## α-cristobalite SiO2(101) with 4.9 single silanols per nm², band of the Hf-C stretch of CH3 bonded to Hf (mixed with the torsion of OH bonded to Si; one mode per cell) at the reacting site after the step O-H* + Hf(MeCp)2Me(OMe) → O-Hf(MeCp)2Me* + MeOH, 1.6 nm² cell
r²SCAN+rVV10 results
remark: the product may have lower forms
mean length of the bonds involved in the stretch: 2.261 Å
bond-projected interatomic force constant in Cartesian coordinates: 8.2 eV/Å²
portion of the band attributable to the stated motion: 61 %